Simulation summary

We ran r²SCAN+rVV10 on tetragonal BiInSn2 (I-42d) and found that its ΔHf is 0.08 eV per atom. When monoclinic I3LiMn (C2/m) is calculated with r²SCAN+U+rVV10, the ΔHf is -1.00 eV per atom. We ran r2SCAN on orthorhombic MoN4Ra3 (Pbca) and found that its ΔHf is -0.92 eV per atom. When monoclinic As3Cd2Ge2P (C2) is calculated with r2SCAN, the ΔHf is -0.15 eV per atom.